| Crystal | Space group | System | Theory | Remark | Result | experiment |
|---|---|---|---|---|---|---|
| Rb4SrI6 | R-3c | - | r2SCAN+rVV10 | - | energy of formation -1.78 eV per atom | - |
| InB₃O₆ | C2 | start: r²SCAN | G₀W₀@r2SCAN | - | least direct gap by G0W0 from r2SCAN 7.12 eV; excess of the least direct gap over the band gap by G0W0 from r2SCAN 0.36 eV | - |
| Hf₂Pd₃Zn | P3̄m1 | neutral Zn vacancy, zinc chemical potential at its upper limit | DFT-r2SCAN | - | defect formation energy 1.06 eV | - |
| Cu16Mg7VO32 | Cm | - | r2SCAN+U | - | energy of formation -1.25 eV per atom | - |
| IrSiTe | Pbca | - | DFT-HSE06 | - | calculated least direct gap 1.05 eV; calculated band gap with spin-orbit coupling 0.96 eV | - |
| Au₂O₃ | Fdd2 | - | DFT-r2SCAN | - | density 11.06 g/cm³; energy above competing phases -40 meV/atom; cohesive energy 3.17 eV/atom | density 10.61 g/cm³ |
| Ta2Se3 | P21/m | - | r2SCAN+rVV10 | - | volume 19.9 Å³ per atom | - |
| NdTa₂N₄ | Pnma | - | DFT-r2SCAN | 4f moments left out | net moment 0.00 μB per atom | - |
| (011̄5)-oriented BiInTe surface | P3̄m1 | - | DFT-r2SCAN | - | work function 3.94 eV | - |
| AgCuCdSiTe4 | I-4 | - | DFT-HSE06 | - | calculated least direct gap 1.17 eV | - |
| normal spinel MgAl₂O₄ | - | - | G₀W₀@r2SCAN | - | calculated excess of the least direct gap over the band gap by G0W0, before the exciton 0.00 eV | - |
| CeCu₄Al₂ | I4/mmm | - | DFT-r2SCAN | - | net moment 0.00 μB per atom | - |